Calculated properties

SCAN+rVV10 run on Zr2TaNb5O12 (space group P1) finished: computed band gap = 1.2 eV
HSE06 hybrid DFT run on Ag1 Cu1 Zr1 (space group P4/nmm), on the lattice of ZrPdAg finished: computed band gap = 0.0 eV
HSE06 hybrid DFT run on HfZrP2S2 (space group Imm2), on the lattice of HfZrAs2S2 finished: computed band gap = 0.0 eV
PBE0 run on CdO (space group R3m) finished: computed band gap = 1.7 eV; vs experiment: CdO (Fm-3m): optical gap = 2.3 eV (direct)